RPBE-D3//r2SCAN+rVV10 predicts that Br2 adsorbed on amorphous HfO2 with 6.7 OH per nm² (coverage 0.84 per nm², intact) (remark: not checked against measurements; one small patch, and a learned potential made the glass) has an electronic adsorption energy ΔE_ads, exothermic negative of -0.68 eV.
r2SCAN+rVV10//rev-vdW-DF2 gives AlBr adsorbed on the (110) facet of Al3Ta with Al as the terminating layer (remark: the same calculation in rev-vdW-DF2 missed its lab check; the surface itself rearranges; some starts fell apart, so it may be short-lived) an adsorbate binding energy (negative = attractive) of -1.87 eV and an energy of formation from Al(s), HBr(g) and H2(g) of -1.13 eV.
ωB97M-V//r2SCAN+rVV10 predicts that MoO2Cl2 adsorbed on bare rutile TiO2(110) (coverage 0.87 per nm², intact) (remark: not checked against measurements; depends on the slab's thickness; at best metastable, as a reacted form is lower in r2SCAN+rVV10) has an electronic adsorption energy ΔE_ads, exothermic negative of -1.39 eV.
HSE06-D3//r2SCAN+rVV10 gives SiPh(OMe)3 adsorbed on amorphous SiO2 with 4.1 F per nm² (coverage 0.69 per nm², intact) (remark: not checked against measurements; one small patch, and a learned potential made the glass; the surface is metastable, as it has a lower form) an electronic adsorption energy ΔE_ads, exothermic negative of -0.98 eV.
rev-vdW-DF2 gives CH2NH on the (111) surface of rhodium (remark: this method missed its lab check) an adsorbate binding energy (negative = attractive) of -1.72 eV and a formation energy referenced to gas-phase CH4, NH3 and H2 of 0.69 eV.
r2SCAN+rVV10//rev-vdW-DF2 gives surface-bound CH3Br on silicon-terminated tetragonal WSi2(112) (remark: the same calculation in rev-vdW-DF2 missed its lab check) an adsorbate binding energy (negative = attractive) of -0.49 eV and a formation energy referenced to gas-phase CH4, HBr and H2 of 0.35 eV.
ωB97M-V//r2SCAN+rVV10 predicts that H2O on hydroxylated wz-ZnO(0001) with 5.6 nm⁻² bridging OH (coverage 0.92 per nm², intact) (remark: not checked against measurements; the slab has an unscreened polarization field; a bond of the surface opens) has an electronic adsorption energy ΔE_ads, exothermic negative of -1.05 eV.
HSE06-D3//r2SCAN+rVV10 gives HCl adsorbed on Si(100)-(2×1), with one H on each dimer atom (coverage 0.85 per nm², intact) (remark: not checked against measurements) an electronic adsorption energy ΔE_ads, exothermic negative of -0.22 eV.